Simulation summary

compound & symmetry & case & functional & remark & result \\
\hline
ordered Ta0.5Nb0.5C & - & slab cut parallel to the (110) plane, around 11 Å thick, {100} surface in the parent cubic setting, substitutional W on the outermost Nb sites & PBEsol & - & work function 3.99 eV \\
Mo3Al & #71 & - & PET-MAD-S 1.6 (machine-learned potential) & - & volume 15.5 Å³ per atom \\
Y2GaSc9N12 & #12 & - & PBE & - & density 4.735 g/cm³; mean distance to the nearest neighbour 2.243 Å; lattice constant a 9.160 Å; lattice constant b 9.159 Å; lattice constant c 7.234 Å; β of the conventional cell 108.6 ° \\
ScCdInO4 & #160 & neutral Sc_Cd center, 49-atom cell, μi = μi(pure element) & RPBE & doubtful: it includes the strain energy of another functional's geometry & formation energy -5.36 eV \\
ordered Hf0.5Zr0.5O2 & #65 & - & PBE & - & theoretical band gap 3.48 eV \\
bismuth oxytelluride (Bi2O2Te) & #139 & neutral Bi_Te center, 25-atom cell, μi = μi(pure element) & LDA & - & formation energy 1.53 eV \\
(010) GeSi2N4 surface & #11 & film thickness 7.4 Å & PBE & - & electron affinity 4.72 eV \\
ZrTi4N5 & I4/m & (001) surface, 4.3 Å film & PBEsol & doubtful & density of states within about 0.2 eV of the Fermi level 0.466 states/eV per atom \\
CsPbBrCl2 perovskite & #123 & - & PBEsol & - & bulk modulus 24 GPa \\
cadmium(II) selenide (CdSe) & - & slab cut parallel to the (10-10) plane, approximately 11 Å thick, with Te on the outermost Se sites & BLYP & - & theoretical band gap 0.74 eV \\
Mg2ScGa3O8 & #8 & - & PBE & - & lattice constant a 17.05 Å; lattice constant b 3.285 Å; lattice constant c 5.700 Å \\
Hf3TiSi8 & C222 & - & PBE & - & volume 15.7 Å³ per atom \\
(001) face-centered cubic technetium surface & - & film thickness 15.5 Å & PBE & - & surface energy 2.95 J/m² \\
(10-11) hexagonal close-packed yttrium surface & - & film thickness 8.2 Å & PBEsol & - & surface energy 1.09 J/m² \\
lautite (CuAsS) & - & (010) facet, film thickness 3.8 Å & r2SCAN & - & density of states within about 0.2 eV of the Fermi level 0.165 states/eV per atom \\
(001) Ni3Ga2Sn2 surface & #12 & film thickness 14.7 Å & PET-OMat-S (machine-learned potential) & - & surface energy 0.83 J/m² \\
magnesium silicon nitride (MgSiN2) & #160 & (11-20) facet, film thickness 9.3 Å & PBE & - & electron affinity 3.20 eV \\
tetragonal LaC2 & I4/mmm & Y substituting for La, 1 in 8 & PBE & doubtful: it includes the strain energy of another functional's geometry & substitution energy 0.09 eV \\
(11-20) AgCuAl2 surface & #187 & film thickness 4.3 Å & PBE & doubtful & density of states within about 0.2 eV of the Fermi level 0.490 states/eV per atom \\
BiSbSTe2 & - & 2D sheet & HSE06 & - & theoretical band gap 1.20 eV \\
(100) ordered Ga0.8Al0.2P surface & #44 & film thickness 3.9 Å & r2SCAN+D3(BJ) & - & electron affinity 3.65 eV \\
silver tetrafluoroaurate (AgAuF4) & #69 & Pb_Ag center, site fraction 1/4 & LDA & doubtful & substitution energy -3.18 eV \\
ordered Sn0.5Ge0.25Si0.25 & #156 & - & PBE & - & elastic constant C33 102.0 GPa; elastic constant C44 22.48 GPa \\
Sc3S2N & Immm & - & MACE-MPA-0 (machine-learned potential) & - & formation energy -1.83 eV per atom \\